First-principles data

## Sn4Ge10SiC (space group P1)
PBEsol results
energy of mixing from Sn2Ge5Si and Sn2Ge5C in the Cm structure: 9.427 meV/atom